Calculated properties

Compound, Symmetry, System, Functional, Remark, Result
Pd2PtCd2O8, "C2/m, no. 12", -, GGA-PBEsol, -, calculated energy gap 1.04 eV
InSbSeTe2, "R3m, no. 160", external pressure of 8 GPa, r2SCAN+D3(BJ), -, atomic volume 25.9 Å3/atom
TiV3S2Se4Te2, "P3m1, no. 156", -, r2SCAN+D3(BJ), -, atomic volume 21.0 Å3/atom
Au4B, "R-3m, no. 166", -, MS-B86bl, -, density of states N(E) averaged over approximately EF ± 0.2 eV 0.332 states/eV per atom
RhCo3Ni, "Imm2, no. 44", -, GGA-PBEsol, -, formation energy per atom 0.06 eV/atom
Hf2CrPt, P4/mmm, -, HSE, -, lowest Γ-point phonon frequency excluding acoustic modes (imaginary reported as negative) 97.72 cm^-1
C22H2F10O2Se3, "P-1, no. 2", -, MS1, doubtful, hole conductivity effective mass (directional harmonic mean) 5.862 m₀
Pt2Al, "P6_3/mmc, no. 194", -, r²SCAN, -, atomic volume 14.7 Å3/atom
Ta4B3P, R-3m, -, GGA-PBEsol, -, atomic volume 12.9 Å3/atom
ScPtCu2, "P4/mmm, no. 123", -, GGA-PBEsol, -, density of states N(E) averaged over approximately EF ± 0.2 eV 0.634 states/eV per atom; avg. Fermi velocity vF 4.215 10⁵ m/s; Hill-averaged shear modulus GH 40.93 GPa; aggregate Young's modulus Y (VRH) 112.7 GPa; C11 206.2 GPa; C12 142.5 GPa
Re3Fe3Ga2, "Pmmm, no. 47", in the Mn3Fe3Ga2 lattice, r²SCAN, -, density of states N(E) averaged over approximately EF ± 0.2 eV 0.679 states/eV per atom; electron spin polarization in an energy window around EF 12.02 %; maximum local spin moment 2.428 μB
Li2AgAsI6, "R-3, no. 148", -, GGA-PBEsol, -, hole conductivity effective mass (directional harmonic mean) 0.505 m₀